* orthorhombic LaRhAgGa2 [Cmme, orthorhombic], Au_Ag defect, 1 in 6: r2SCAN energy of substitution -0.98 eV
* monoclinic CdHg5S3Se3 [Cm, monoclinic]: LDA (remark: doubtful: it includes the strain energy of another functional's geometry) mixing energy relative to Hg2SSe and Cd2SSe in the R3m structure 0.191 meV atom⁻¹
* monoclinic CaCoS2O8 [C2/m, monoclinic], neutral H_i defect, 36-atom cell: optB88-vdW total spin moment per cell 8 Bohr magnetons, maximum local spin moment 2.430 Bohr magnetons
* (100)-oriented tetragonal PdCo2Ge2 surface [P4/mbm, tetragonal], 13.6 Å film: PBEsol net magnetization 0.09 μ_B/atom
* trigonal Mg6IrBi2 [P31m, trigonal], Ag_Ir defect, 1 in 6: r2SCAN DOS within ~0.4 eV of EF 0.321 states/eV per atom
* (101)-oriented tetragonal MoCo3Al2 surface [P4/mmm, tetragonal], 7.9 Å film: r2SCAN avg. NN distance rNN 2.409 Å, z_max − z_min of the slab's atomic positions 7.067 Å, smallest interatomic separation 2.365 Å
* (100)-oriented tetragonal HfCo4As2 surface [P42/mnm, tetragonal], 3.5 Å film: r2SCAN (remark: doubtful) vacuum work function 4.64 eV
* monoclinic V2CuGa [P21/m, monoclinic]: r2SCAN length of lattice vector a 3.983 Å, b-axis length 3.161 Å, cell length c 8.370 Å, theoretical density 7.417 g/cm³, avg. NN distance rNN 2.541 Å, conventional-cell β 92.42 deg
* (101)-oriented tetragonal FeCu2Al4 surface [I4/mmm, tetragonal], 3.8 Å film: HSE06 computed VBM–CBM gap 0.00 eV
* orthorhombic CsCdZn3As3 [Pmm2, orthorhombic], neutral Zn_i defect, 32-atom cell: r2SCANh (remark: doubtful) total spin moment per cell 0.500 Bohr magnetons, maximum local spin moment 0.131 Bohr magnetons
* orthorhombic In4NAs3 [Amm2, orthorhombic]: HSE06 DOS within ~0.4 eV of EF 0.107 states/eV per atom
* (11-20)-oriented hexagonal Cu3Sn surface [P63/mmc, hexagonal], 13.7 Å film: HSE06 vacuum work function 4.42 eV
* triclinic FePt4Ni7 [P-1, triclinic]: r2SCAN+rVV10 computed VBM–CBM gap 0.00 eV
* AgBO2 [I-42d]: PBEsol electron band mass 0.48 m_e
* (101)-oriented tetragonal BaCaGa surface [P4/nmm, tetragonal], 4.3 Å film: HSE06 computed VBM–CBM gap 0.00 eV
* monoclinic ZrTeS4 [P2/m, monoclinic], freestanding sheet, 3 layers: r2SCAN+D3(BJ) energy of cleavage 0.33 J m-2